DFT results

formula	case	theory	remark	energy relative to AbC AccA stacking [meV per unit cell]	interlayer distance between facing atomic planes [Å]	potential step (top vacuum minus bottom vacuum) [mV]	interlayer shear frequency ω$_{S}$ in the rigid-layer model [1/cm]	ω$_{LBM}$ (rigid layers) [1/cm]
AP-stacked heterobilayer of GaSe-structured AlS over PtS$_{2}$ with the AbC BaaB stacking sequence	site letters run upward, cations lowercase and anions uppercase, layers constrained to equal in-plane lattice constants	LDA	not checked against measurements	5.59	2.926	176.5	20.6	36.2